Simulation summary

Crystal  System  Method  Remark  Energy of the transition state relative to the neutral dangling bond alone and H2O in the gas [eV]  Energy of the final state relative to the neutral dangling bond alone and H2O in the gas [eV]
near-interface Si dangling bond with two C and one N back-bonds at nitrided SiO2 on 4H-SiC(11-20)  0.6 Å into the 4H-SiC from interface 1, total charge 0, reaction: Si• + H2O → Si-OH + H  DFT (r2SCAN)  one path at one site in one model; the bonds that change differ from those named; not checked against measurements  0.60  -0.28